formula	system	theory	remark	4th shortest Fe–C interatomic distance [Å]	k_stretch(Fe–C) for the 4th nearest C [eV/Å²]	shortest Fe–Si interatomic distance [Å]	Fe–Si stretching force constant for the nearest Si atom [eV/Å²]	2nd shortest Fe-Si interatomic distance around Fe [Å]	bond-stretching force constant between iron and its 2nd closest silicon atom [eV/Å²]
4H-silicon carbide	interstitial iron atom, 4H polytype, neutral, 2 unpaired electrons	DFT-PBEsol	from a small supercell, whose images affect the defect strongly; rough, as its distortion may be an artifact of one k-point	2.05	9.6	2.21	8.4	2.23	7.4